Relaxed structures from a DFT study of Si on B's site next to interstitial H in BAs (F-43m)

They can include metastable forms and reference structures, such as a clean host or a free molecule. Learned potentials proposed many of the starting structures, and made any amorphous part.

A periodic cell (As128B127HSi), relaxed in HSE06:
257
Lattice="-9.5423 9.5423 9.5423 9.5423 -9.5423 9.5423 9.5423 9.5423 -9.5423" pbc="T T T"
As 8.32 8.321 -8.321
B 9.546 7.147 -7.147
B 7.146 9.546 -7.147
As 8.352 5.957 -5.957
As 13.118 5.964 -5.964
As 5.957 8.353 -5.957
As 5.964 13.118 -5.964
B 4.767 4.768 -4.768
B 9.541 4.766 -4.766
B 7.156 7.157 -4.771
B 11.928 7.154 -4.764
B 4.765 9.541 -4.766
B 7.154 11.929 -4.764
As 3.572 3.573 -3.573
As 8.349 3.576 -3.576
As 13.111 3.583 -3.583
As 5.962 5.963 -3.578
As 10.732 5.963 -3.576
As 3.576 8.349 -3.576
As 8.348 8.348 -3.576
As 5.962 10.732 -3.576
As 3.582 13.111 -3.583
B 4.767 2.379 -2.379
B 9.54 2.385 -2.385
B 14.3 2.392 -2.392
B 2.379 4.767 -2.379
B 7.156 4.77 -2.386
B 11.922 4.774 -2.385
B 4.77 7.156 -2.386
B 9.541 7.157 -2.384
B 2.384 9.541 -2.385
B 7.157 9.541 -2.384
B 4.773 11.923 -2.385
B 2.392 14.301 -2.392
As 17.689 1.331 -1.331
As 1.33 17.69 -1.331
As 3.575 1.182 -1.182
As 8.348 1.193 -1.194
As 13.116 1.195 -1.195
As 1.181 3.575 -1.182
As 5.964 3.579 -1.192
As 10.732 3.578 -1.193
As 3.579 5.964 -1.192
As 8.349 5.964 -1.193
As 1.193 8.349 -1.194
As 5.964 8.349 -1.193
As 3.578 10.733 -1.193
As 1.195 13.116 -1.195
H 1.063 1.063 -1.063
Si 0.178 0.179 -0.179
B 4.778 -0.002 0.002
B 9.541 0.002 -0.002
B 14.305 0 -0.001
B 2.426 2.426 0.031
B 7.156 2.386 -0.001
B 11.925 2.386 -0.002
B 16.627 2.437 0.005
B -0.003 4.778 0.002
B 4.791 4.792 0.001
B 9.541 4.771 -0.001
B 2.386 7.157 -0.001
B 7.163 7.164 0
B 0.002 9.541 -0.002
B 4.771 9.541 -0.001
B 2.385 11.925 -0.002
B 0 14.305 -0.001
B 2.437 16.627 0.005
As 3.584 -1.195 1.195
As 8.349 -1.189 1.189
As 13.117 -1.194 1.194
As 5.967 1.194 1.195
As 10.734 1.189 1.189
As 15.492 1.195 1.195
As -1.196 3.584 1.195
As 3.615 3.616 1.204
As 8.349 3.577 1.191
As 13.116 3.58 1.189
As 1.194 5.967 1.195
As 5.975 5.976 1.192
As 10.733 5.964 1.191
As -1.19 8.35 1.189
As 3.577 8.35 1.191
As 8.353 8.353 1.192
As 1.189 10.734 1.189
As 5.964 10.733 1.191
As -1.195 13.118 1.194
As 3.58 13.116 1.189
As 1.194 15.492 1.195
As 1.33 1.331 1.395
B 4.773 -2.388 2.387
B 9.542 -2.379 2.378
B 14.313 -2.386 2.386
B 7.158 0.001 2.386
B 11.926 -0.001 2.385
B 4.785 2.392 2.394
B 9.542 2.378 2.378
B 14.306 2.387 2.388
B -2.388 4.774 2.387
B 2.392 4.785 2.394
B 7.16 4.773 2.384
B 11.925 4.767 2.38
B 0 7.158 2.386
B 4.773 7.16 2.384
B 9.543 7.156 2.384
B -2.379 9.542 2.378
B 2.377 9.542 2.378
B 7.156 9.543 2.384
B -0.002 11.926 2.385
B 4.767 11.926 2.38
B -2.386 14.314 2.386
B 2.386 14.306 2.388
B 2.437 -0.005 2.457
B -0.006 2.437 2.457
As 8.349 -3.567 3.566
As 13.12 -3.58 3.58
As 1.194 -1.196 3.592
As 5.967 -1.191 3.58
As 10.734 -1.193 3.578
As -1.196 1.195 3.592
As 3.619 1.198 3.618
As 8.351 1.191 3.578
As 13.117 1.19 3.579
As 1.197 3.62 3.619
As 5.973 3.582 3.585
As 10.735 3.564 3.564
As -1.191 5.968 3.58
As 3.582 5.973 3.585
As 8.351 5.962 3.575
As 13.124 5.957 3.569
As -3.567 8.35 3.566
As 1.191 8.351 3.578
As 5.962 8.351 3.575
As -1.194 10.735 3.578
As 3.564 10.735 3.564
As -3.58 13.12 3.58
As 1.19 13.118 3.579
As 5.957 13.124 3.569
B 9.542 4.747 4.747
B 4.746 9.543 4.747
B 4.768 -4.769 4.769
B 9.54 -4.751 4.75
B 7.157 -2.382 4.769
B 11.927 -2.386 4.772
B 0 0 4.779
B 4.795 0 4.795
B 9.543 -0.001 4.771
B 2.392 2.392 4.784
B 7.161 2.384 4.775
B 11.926 2.38 4.768
B -4.77 4.768 4.769
B 0 4.795 4.795
B 4.773 4.773 4.774
B 11.934 7.148 4.757
B -2.383 7.158 4.769
B 2.383 7.162 4.775
B 7.154 7.155 4.768
B -4.751 9.541 4.75
B -0.002 9.543 4.771
B 9.54 9.54 4.764
B -2.386 11.928 4.772
B 2.38 11.927 4.768
B 7.147 11.935 4.757
As 8.338 -5.927 5.926
As 10.739 5.924 5.922
As -5.927 8.338 5.926
As 5.923 10.74 5.923
As 5.957 -3.569 5.96
As 10.734 -3.578 5.963
As 3.58 -1.189 5.968
As 8.35 -1.192 5.965
As 1.195 1.195 5.968
As 5.978 1.193 5.978
As 10.735 1.19 5.964
As -1.19 3.58 5.968
As 3.582 3.583 5.973
As 8.352 3.574 5.962
As -3.569 5.957 5.96
As 1.193 5.978 5.978
As 5.964 5.964 5.966
As 8.347 8.347 5.958
As -1.193 8.351 5.965
As 3.573 8.353 5.962
As -3.579 10.734 5.963
As 1.19 10.735 5.964
B 9.511 -7.116 7.116
B 7.147 -4.757 7.15
B -4.757 7.148 7.15
B 9.536 7.085 7.105
B -7.117 9.511 7.116
B 7.085 9.537 7.105
B 4.767 -2.38 7.158
B 9.542 -2.385 7.156
B 2.385 0.002 7.159
B 7.164 0 7.164
B 0.001 2.386 7.159
B 4.773 2.384 7.162
B 9.543 2.383 7.156
B -2.381 4.767 7.159
B 2.384 4.774 7.162
B 7.154 4.764 7.155
B -0.001 7.164 7.164
B 4.764 7.154 7.155
B -2.386 9.543 7.156
B 2.382 9.544 7.156
As 5.923 -5.923 8.344
As 3.563 -3.564 8.349
As 8.347 -3.575 8.348
As -3.565 3.564 8.349
As -5.923 5.924 8.344
As 8.346 5.95 8.348
As -3.576 8.347 8.348
As 5.949 8.347 8.348
As 1.189 -1.189 8.35
As 5.964 -1.191 8.351
As -1.19 1.189 8.35
As 3.578 1.193 8.352
As 8.353 1.192 8.353
As 1.193 3.578 8.352
As 5.962 3.576 8.352
As -1.191 5.964 8.351
As 3.575 5.963 8.352
As 1.192 8.353 8.353
B 4.746 -4.747 9.542
B 2.377 -2.378 9.542
B 7.156 -2.384 9.541
B 0.002 0.002 9.543
B 4.771 0.001 9.543
B -2.378 2.378 9.542
B 2.384 2.385 9.544
B 7.157 2.384 9.543
B -4.747 4.747 9.542
B 0 4.771 9.543
B 4.765 4.766 9.543
B 7.146 7.147 9.538
B -2.384 7.156 9.541
B 2.384 7.157 9.543
As 5.962 -3.575 10.733
As 3.577 -1.192 10.734
As 1.193 1.193 10.736
As 5.964 1.192 10.735
As -1.192 3.577 10.734
As 3.576 3.576 10.735
As -3.575 5.962 10.733
As 1.192 5.964 10.735
As 5.957 5.957 10.731
B 4.773 -2.384 11.924
B 2.386 0 11.927
B 0 2.386 11.927
B 4.77 2.386 11.928
B -2.385 4.773 11.924
B 2.385 4.77 11.928
As 1.194 -1.195 13.117
As -1.196 1.194 13.117
As 3.579 1.192 13.12
As 1.192 3.579 13.12
B 2.379 2.379 14.317
As 1.181 1.182 15.509

A periodic cell (As128B127HSi), relaxed in DD-r2SCAN (10.7% exact exchange):
257
Lattice="-9.5466 9.5466 9.5466 9.5466 -9.5466 9.5466 9.5466 9.5466 -9.5466" pbc="T T T"
As 8.324 8.325 -8.324
B 9.549 7.15 -7.15
B 7.15 9.55 -7.15
As 8.356 5.96 -5.959
As 13.124 5.967 -5.966
As 5.959 8.357 -5.959
As 5.966 13.124 -5.966
B 4.769 4.77 -4.769
B 9.545 4.768 -4.768
B 7.159 7.16 -4.773
B 11.933 7.157 -4.766
B 4.767 9.545 -4.768
B 7.157 11.934 -4.766
B 4.775 14.317 -4.775
As 3.574 3.574 -3.574
As 8.352 3.578 -3.577
As 13.116 3.584 -3.584
As 5.964 5.965 -3.579
As 10.736 5.965 -3.577
As 3.577 8.353 -3.577
As 8.351 8.352 -3.577
As 5.965 10.737 -3.577
As 3.584 13.117 -3.584
B 4.769 2.38 -2.38
B 9.544 2.386 -2.386
B 14.306 2.393 -2.393
B 2.38 4.77 -2.38
B 7.159 4.772 -2.386
B 11.927 4.776 -2.385
B 4.772 7.159 -2.386
B 9.545 7.16 -2.385
B 2.385 9.545 -2.385
B 7.159 9.545 -2.385
B 4.775 11.928 -2.385
B 2.392 14.307 -2.393
As 17.699 1.329 -1.328
As 1.328 17.699 -1.328
As 3.577 1.182 -1.182
As 8.352 1.194 -1.194
As 13.121 1.195 -1.195
As 1.182 3.577 -1.182
As 5.966 3.581 -1.192
As 10.737 3.58 -1.193
As 3.58 5.967 -1.192
As 8.352 5.967 -1.193
As 1.193 8.352 -1.193
As 5.966 8.353 -1.192
As 3.579 10.737 -1.193
As 1.195 13.122 -1.195
H 1.054 1.055 -1.054
Si 0.177 0.178 -0.177
B 4.78 -0.002 0.003
B 9.545 0.002 -0.002
B 14.311 0 0
B 2.428 2.428 0.033
B 7.16 2.387 0
B 11.93 2.387 -0.001
B 16.634 2.437 0.005
B -0.003 4.78 0.003
B 4.793 4.794 0.002
B 9.545 4.773 0
B 2.387 7.16 0
B 7.166 7.167 0.001
B 0.001 9.546 -0.002
B 4.772 9.545 0
B 2.386 11.93 -0.001
B 0 14.312 0
B 2.437 16.634 0.005
As 3.585 -1.196 1.196
As 8.353 -1.19 1.19
As 13.123 -1.195 1.195
As 5.969 1.195 1.196
As 10.738 1.19 1.19
As 15.498 1.195 1.196
As -1.196 3.585 1.196
As 3.617 3.618 1.206
As 8.353 3.579 1.192
As 13.121 3.581 1.19
As 1.194 5.97 1.196
As 5.978 5.978 1.193
As 10.737 5.967 1.192
As -1.191 8.354 1.19
As 3.578 8.354 1.193
As 8.356 8.357 1.193
As 1.189 10.739 1.19
As 5.966 10.738 1.192
As -1.196 13.123 1.195
As 3.581 13.122 1.19
As 1.194 15.499 1.196
As 1.328 1.329 1.394
B 4.775 -2.389 2.389
B 9.546 -2.38 2.38
B 14.319 -2.387 2.387
B 7.161 0.001 2.387
B 11.931 -0.001 2.387
B 4.787 2.393 2.396
B 9.546 2.379 2.38
B 14.312 2.387 2.39
B -2.389 4.776 2.389
B 2.393 4.788 2.396
B 7.163 4.775 2.386
B 11.931 4.769 2.382
B 0 7.162 2.387
B 4.775 7.163 2.386
B 9.547 7.159 2.385
B -2.381 9.546 2.38
B 2.378 9.546 2.38
B 7.159 9.547 2.385
B -0.002 11.931 2.387
B 4.769 11.931 2.382
B -2.388 14.32 2.387
B 2.387 14.313 2.39
B 2.437 -0.005 2.459
B -0.005 2.437 2.459
As 8.353 -3.568 3.569
As 13.126 -3.582 3.582
As 1.194 -1.196 3.595
As 5.97 -1.192 3.582
As 10.739 -1.194 3.58
As -1.197 1.195 3.595
As 3.62 1.198 3.621
As 8.354 1.191 3.58
As 13.123 1.19 3.582
As 1.197 3.621 3.621
As 5.976 3.584 3.587
As 10.74 3.565 3.567
As -1.192 5.97 3.582
As 3.583 5.976 3.587
As 8.355 5.964 3.577
As 13.13 5.96 3.571
As -3.569 8.353 3.569
As 1.191 8.355 3.58
As 5.964 8.355 3.577
As 10.741 8.35 3.577
As -1.195 10.739 3.58
As 3.565 10.74 3.567
As 8.35 10.741 3.577
As -3.582 13.126 3.582
As 1.19 13.124 3.581
As 5.959 13.13 3.571
B 9.547 4.749 4.75
B 4.748 9.547 4.75
B 4.77 -4.771 4.772
B 9.544 -4.753 4.753
B 7.16 -2.384 4.771
B 11.933 -2.387 4.774
B 0 0 4.782
B 4.797 0.001 4.798
B 9.547 -0.001 4.774
B 2.393 2.393 4.787
B 7.165 2.385 4.778
B 11.931 2.381 4.771
B 0 4.797 4.798
B 4.775 4.775 4.777
B -2.384 7.161 4.772
B 2.384 7.165 4.778
B 7.157 7.158 4.771
B 11.939 7.15 4.759
B -4.754 9.544 4.753
B -0.002 9.547 4.774
B 9.544 9.544 4.767
B -2.388 11.933 4.774
B 2.381 11.932 4.771
B 7.15 11.94 4.759
As 8.341 -5.929 5.929
As 10.744 5.926 5.926
As -5.93 8.341 5.929
As 5.926 10.745 5.926
As 5.959 -3.571 5.963
As 10.738 -3.58 5.966
As 3.581 -1.19 5.972
As 8.354 -1.193 5.968
As 1.195 1.196 5.972
As 5.98 1.194 5.981
As 10.739 1.191 5.967
As -1.191 3.581 5.972
As 3.584 3.584 5.976
As 8.356 3.575 5.965
As -3.571 5.96 5.963
As 1.193 5.98 5.981
As 5.966 5.967 5.969
As -1.194 8.354 5.968
As 3.575 8.356 5.965
As 8.35 8.351 5.962
As -3.581 10.739 5.966
As 1.19 10.74 5.967
B 9.513 -7.119 7.119
B 9.541 7.088 7.11
B -7.119 9.514 7.119
B 7.087 9.542 7.11
B 7.15 -4.759 7.153
B 4.769 -2.382 7.162
B 9.546 -2.387 7.16
B 2.386 0.001 7.163
B 7.167 0 7.168
B 0.001 2.387 7.163
B 4.775 2.385 7.166
B 9.547 2.384 7.16
B -2.382 4.769 7.162
B 2.385 4.776 7.166
B 7.157 4.766 7.159
B -4.759 7.15 7.153
B -0.001 7.167 7.168
B 4.766 7.157 7.159
B -2.387 9.547 7.16
B 2.383 9.548 7.16
As 5.926 -5.926 8.349
As -5.926 5.926 8.349
As 3.565 -3.566 8.353
As 8.35 -3.577 8.352
As 1.189 -1.19 8.355
As 5.966 -1.192 8.355
As -1.191 1.19 8.355
As 3.579 1.193 8.356
As 8.356 1.192 8.357
As -3.567 3.565 8.353
As 1.193 3.58 8.356
As 5.965 3.577 8.356
As -1.192 5.967 8.356
As 3.576 5.965 8.356
As 8.35 5.952 8.352
As -3.577 8.35 8.352
As 1.192 8.357 8.357
As 5.952 8.35 8.352
B 4.748 -4.75 9.546
B 2.378 -2.379 9.547
B 7.159 -2.385 9.546
B 0.001 0.002 9.548
B 4.772 0 9.548
B -2.38 2.379 9.547
B 2.385 2.386 9.549
B 7.159 2.385 9.548
B -4.75 4.749 9.546
B 0 4.773 9.548
B 4.767 4.768 9.548
B -2.386 7.159 9.546
B 2.384 7.16 9.548
B 7.15 7.15 9.543
As 5.964 -3.577 10.738
As 3.578 -1.192 10.74
As 1.193 1.194 10.741
As 5.966 1.193 10.741
As -1.193 3.579 10.74
As 3.577 3.577 10.741
As -3.577 5.964 10.738
As 1.192 5.967 10.741
As 5.959 5.96 10.737
B 4.775 -2.386 11.93
B 2.387 0 11.933
B 0 2.387 11.933
B 4.772 2.386 11.934
B -2.386 4.775 11.93
B 2.386 4.772 11.934
As 3.58 1.192 13.127
As 1.192 3.581 13.127
B 2.38 2.38 14.324
As 1.182 1.182 15.516

A periodic cell (As128B127HSi), relaxed in r2SCAN:
257
Lattice="-9.569 9.569 9.569 9.569 -9.569 9.569 9.569 9.569 -9.569" pbc="T T T"
As 8.343 8.344 -8.343
B 9.572 7.167 -7.166
B 7.166 9.572 -7.166
As 8.375 5.973 -5.973
As 13.154 5.981 -5.98
As 5.973 8.376 -5.973
As 10.766 8.37 -5.966
As 8.369 10.767 -5.966
As 5.98 13.155 -5.98
B 4.78 4.781 -4.781
B 9.567 4.779 -4.779
B 7.176 7.176 -4.784
B 11.961 7.174 -4.777
B 4.778 9.567 -4.779
B 7.173 11.962 -4.777
As 3.582 3.583 -3.582
As 8.372 3.586 -3.586
As 13.147 3.593 -3.593
As 5.978 5.979 -3.588
As 10.762 5.979 -3.585
As 3.585 8.372 -3.586
As 8.371 8.371 -3.585
As 5.979 10.762 -3.585
As 3.592 13.148 -3.593
B 4.78 2.386 -2.386
B 9.566 2.391 -2.391
B 14.339 2.399 -2.399
B 2.385 4.781 -2.386
B 7.176 4.784 -2.392
B 11.955 4.787 -2.391
B 4.783 7.176 -2.392
B 9.567 7.177 -2.39
B 2.391 9.567 -2.391
B 7.176 9.568 -2.39
B 4.786 11.956 -2.391
B 2.398 14.34 -2.399
As 17.74 1.332 -1.332
As 1.331 17.74 -1.332
As 3.586 1.185 -1.185
As 8.372 1.196 -1.196
As 13.152 1.198 -1.198
As 1.185 3.586 -1.185
As 5.98 3.589 -1.195
As 10.762 3.588 -1.196
As 3.588 5.981 -1.195
As 8.372 5.981 -1.195
As 1.196 8.372 -1.196
As 5.98 8.372 -1.195
As 3.588 10.762 -1.196
As 1.198 13.152 -1.198
H 1.055 1.056 -1.056
Si 0.176 0.177 -0.177
B 4.791 -0.002 0.003
B 9.567 0.002 -0.002
B 14.344 0 0
B 2.433 2.434 0.033
B 7.176 2.393 0
B 11.958 2.392 -0.001
B 16.673 2.443 0.005
B -0.003 4.791 0.003
B 4.804 4.805 0.003
B 9.567 4.784 0
B 2.392 7.177 0
B 7.183 7.183 0.001
B 0.001 9.568 -0.002
B 4.784 9.568 0
B 2.392 11.958 -0.001
B 0 14.345 0
B 2.442 16.673 0.005
As 3.593 -1.199 1.199
As 8.373 -1.193 1.193
As 13.154 -1.198 1.198
As 5.983 1.197 1.199
As 10.763 1.193 1.193
As 15.534 1.198 1.199
As -1.199 3.594 1.199
As 3.625 3.626 1.208
As 8.373 3.587 1.195
As 13.152 3.59 1.193
As 1.197 5.984 1.199
As 5.992 5.992 1.196
As 10.763 5.981 1.195
As -1.193 8.373 1.193
As 3.587 8.373 1.195
As 8.376 8.376 1.196
As 1.192 10.764 1.193
As 5.98 10.763 1.195
As -1.198 13.154 1.198
As 3.589 13.152 1.193
As 1.197 15.535 1.199
As 1.331 1.332 1.398
B 4.786 -2.394 2.394
B 9.568 -2.386 2.386
B 14.353 -2.393 2.393
B 7.178 0.001 2.393
B 11.959 -0.001 2.392
B 4.799 2.399 2.402
B 9.568 2.384 2.385
B 14.346 2.393 2.395
B -2.395 4.787 2.394
B 2.399 4.799 2.402
B 7.179 4.787 2.392
B 11.959 4.78 2.387
B 0 7.178 2.393
B 4.786 7.18 2.392
B 9.569 7.176 2.391
B -2.386 9.568 2.386
B 2.384 9.569 2.385
B 7.176 9.57 2.391
B -0.002 11.959 2.392
B 4.78 11.959 2.387
B 2.392 14.346 2.395
B -2.393 14.353 2.393
B 2.442 -0.004 2.465
B -0.005 2.443 2.465
As 8.372 -3.577 3.577
As 13.156 -3.59 3.59
As 5.984 -1.194 3.591
As 10.764 -1.197 3.588
As 3.629 1.201 3.629
As 8.374 1.194 3.589
As 13.154 1.193 3.59
As 1.2 3.629 3.629
As 5.989 3.592 3.595
As 10.765 3.574 3.575
As -1.195 5.984 3.591
As 3.591 5.99 3.595
As 8.374 5.978 3.585
As 13.16 5.974 3.579
As -3.577 8.373 3.577
As 1.194 8.375 3.589
As 5.978 8.375 3.585
As 10.766 8.37 3.585
As -1.197 10.764 3.588
As 3.573 10.765 3.575
As 8.369 10.766 3.585
As -3.591 13.157 3.59
As 1.193 13.154 3.59
As 5.973 13.161 3.579
B 4.781 -4.783 4.783
B 9.566 -4.764 4.765
B 7.177 -2.389 4.783
B 11.96 -2.393 4.786
B 0 0 4.793
B 4.808 0.001 4.809
B 9.569 -0.001 4.785
B 2.398 2.399 4.798
B 7.181 2.39 4.789
B 11.959 2.387 4.782
B -4.783 4.781 4.783
B 0 4.808 4.809
B 4.786 4.786 4.788
B 9.569 4.76 4.761
B -2.39 7.178 4.783
B 2.39 7.182 4.789
B 7.174 7.175 4.782
B 11.968 7.167 4.77
B -4.765 9.567 4.765
B -0.002 9.57 4.785
B 4.76 9.57 4.761
B 9.566 9.567 4.778
B -2.393 11.961 4.786
B 2.386 11.96 4.782
B 7.167 11.968 4.77
As 8.36 -5.943 5.943
As 10.769 5.94 5.94
As -5.944 8.361 5.943
As 5.94 10.77 5.94
As 5.973 -3.579 5.977
As 10.763 -3.588 5.98
As 3.589 -1.193 5.986
As 8.373 -1.196 5.982
As 1.198 1.198 5.986
As 5.994 1.196 5.995
As 10.765 1.193 5.981
As -1.193 3.59 5.986
As 3.592 3.593 5.99
As 8.376 3.583 5.979
As -3.58 5.974 5.977
As 1.196 5.994 5.995
As 5.98 5.981 5.983
As -1.196 8.374 5.982
As 3.583 8.376 5.979
As 8.37 8.37 5.976
As -3.589 10.764 5.98
As 1.193 10.765 5.981
B 9.536 -7.135 7.135
B 9.564 7.104 7.126
B -7.136 9.536 7.135
B 7.104 9.565 7.126
B 7.167 -4.77 7.17
B 4.78 -2.387 7.179
B 9.569 -2.392 7.176
B 2.392 0.001 7.18
B 7.184 0 7.185
B 0.001 2.392 7.18
B 4.786 2.391 7.183
B 9.57 2.389 7.177
B -2.388 4.78 7.179
B 2.39 4.787 7.183
B 7.173 4.777 7.176
B -4.77 7.167 7.17
B -0.001 7.184 7.185
B 4.777 7.174 7.176
B -2.393 9.569 7.176
B 2.389 9.57 7.177
As 5.94 -5.94 8.368
As 3.573 -3.575 8.373
As 8.369 -3.585 8.372
As 1.192 -1.193 8.374
As 5.98 -1.194 8.375
As -1.193 1.193 8.374
As 3.588 1.196 8.376
As 8.376 1.195 8.377
As -3.575 3.574 8.373
As 1.196 3.588 8.376
As 5.979 3.585 8.376
As -5.94 5.94 8.368
As -1.195 5.981 8.375
As 3.585 5.979 8.376
As 8.369 5.966 8.372
As -3.586 8.37 8.372
As 1.194 8.376 8.377
As 5.965 8.37 8.372
B 4.76 -4.761 9.569
B 2.384 -2.385 9.569
B 7.176 -2.391 9.569
B 0.001 0.002 9.57
B 4.784 0.001 9.571
B -2.385 2.384 9.569
B 2.391 2.391 9.571
B 7.176 2.39 9.57
B -4.761 4.76 9.569
B 0 4.784 9.571
B 4.778 4.779 9.571
B -2.391 7.176 9.569
B 2.39 7.177 9.57
B 7.166 7.167 9.566
As 5.978 -3.585 10.764
As 3.587 -1.195 10.765
As 1.196 1.196 10.766
As 5.98 1.196 10.766
As -1.196 3.587 10.765
As 3.585 3.586 10.766
As -3.585 5.978 10.764
As 1.195 5.981 10.766
As 5.973 5.973 10.762
B 4.786 -2.391 11.958
B 2.392 0 11.961
B 0 2.393 11.961
B 4.783 2.392 11.962
B -2.392 4.787 11.958
B 2.391 4.784 11.962
As 3.588 1.195 13.158
As 1.194 3.589 13.158
B 2.385 2.386 14.357
As 1.185 1.185 15.552
